formula, space group, case, functional, lattice parameter a [Å], unit-cell parameter c [Å], "doped-site bond distance d_avg, averaged over the 12 nearest neighbours [Å]", atomic volume change ΔΩ/Ω_0 [%]
tetragonal CuIr3, "P4/mmm, no. 123", "Rh atom occupying an Ir lattice site (next to 12 Ir), 8.33% Rh", r²SCAN, 2.716, 7.358, 2.690, -0.300